First-principles data

r²SCAN gives Li2EuSiO4 (space group P3_121) a net spin moment of 0.9 μB/atom.
r2SCAN+U predicts that CuFe2(P2O7)2 (space group P2_1/c) has a net spin moment of 0.4 μB/atom.
r2SCAN+U gives AgMnAs2O7 (space group C2) a net spin moment of 0.0 μB/atom.
r²SCAN predicts that SrIrTeO6 (space group P312) has a net spin moment of 0.0 μB/atom.
r²SCAN predicts that CeSF (space group P4/nmm) has a net spin moment of 0.3 μB/atom.
r2SCAN+U predicts that Ba4Mn3ZrO12 (space group R-3m) has a net spin moment of 0.0 μB/atom.
r²SCAN predicts that La2YB10O19 (space group C2) has a net spin moment of 0.0 μB/atom.
r2SCAN+rVV10 predicts that CrMo2Se2S4 (space group R3m) has a net spin moment of 0.0 μB/atom.
r²SCAN predicts that CsCrP2S7 (space group C2) has a net spin moment of 0.0 μB/atom.
r²SCAN predicts that Ag6RuF12 (space group R-3) has a net spin moment of 0.0 μB/atom.
r2SCAN+U predicts that ZnIn2CrF6 (space group I4/mmm) has a net spin moment of 0.4 μB/atom.
r²SCAN predicts that EuOs2P2 (space group I4/mmm) has a net spin moment of 1.4 μB/atom.